Calculated properties

## thermal ALD of TiSi on Si-terminated TiSi(210) (axes b < c < a) from TiBr4, then SiH4, doses: 10 Pa for 2 s then 100 Pa for 10 s, with 5 s purges
a mean-field microkinetic model on optB88-vdW//rev-vdW-DF2 (worse than guessing on published processes) results
remark: this model missed its lab check; no growth of TiSi; that may be false, as this functional puts deposition too far uphill
net Si deposition per ALD cycle at 100 °C: 0.00 atoms/nm²
net Ti deposition per ALD cycle at 100 °C: 0.00 atoms/nm²
net Si deposition per ALD cycle at 200 °C: 0.00 atoms/nm²
net Ti deposition per ALD cycle at 200 °C: 0.00 atoms/nm²
net Si deposition per ALD cycle at 300 °C: 0.00 atoms/nm²
net Ti deposition per ALD cycle at 300 °C: 0.00 atoms/nm²

## thermal ALD of TiSi2 films on a (021)-oriented, Si-terminated C49-TiSi2 substrate (axes a < c < b) by successive exposures to TiCl4 and SiH3N(CH3)2, doses: 10 Pa for 2 s then 100 Pa for 10 s, with 5 s purges
a mean-field microkinetic model on RPBE//rev-vdW-DF2 (worse than guessing on published processes) results
remark: this model missed its lab check; no growth of TiSi2; that may be false, as this functional puts deposition too far uphill
net Si deposition per ALD cycle at 100 °C: 0.00 atoms/nm²
net Ti deposition per ALD cycle at 100 °C: 0.00 atoms/nm²
net Si deposition per ALD cycle at 200 °C: 0.00 atoms/nm²
net Ti deposition per ALD cycle at 200 °C: 0.00 atoms/nm²

## WCl5/SiH4 thermal ALD of WSi2 (WCl5 dosed first) on Si-terminated t-WSi2(112) (t = tetragonal), doses: 10 Pa for 2 s then 100 Pa for 10 s, with 5 s purges
a mean-field microkinetic model on optB88-vdW//rev-vdW-DF2 (worse than guessing on published processes) results
remark: this model missed its lab check; some by-products' volatility is assumed; saturation is unsure, as dense layers rebuild the surface; no growth of WSi2; that may be false, as this functional puts deposition too far uphill; the amount may depend on the film's assumed reach
net Si deposition per ALD cycle at 300 °C: 0.0062 atoms/nm²
net W deposition per ALD cycle at 300 °C: 0.0066 atoms/nm²

## thermally activated (plasma-free) ALD of TaSi2 on TaSi2(10-12) with Si termination, exposures in the order TaCl5, Si2Cl6, H2, doses: 10 Pa for 2 s then 100 Pa for 10 s then 100 Pa for 10 s, with 5 s purges
a mean-field microkinetic model on optB88-vdW//rev-vdW-DF2 (worse than guessing on published processes) results
remark: this model missed its lab check; some by-products' volatility is assumed; no growth of TaSi2; that may be false, as this functional puts deposition too far uphill
net Si deposition per ALD cycle at 100 °C: 0.00 atoms/nm²
net Ta deposition per ALD cycle at 100 °C: 0.00 atoms/nm²
net Si deposition per ALD cycle at 300 °C: -0.0077 atoms/nm²
net Ta deposition per ALD cycle at 300 °C: 0.00 atoms/nm²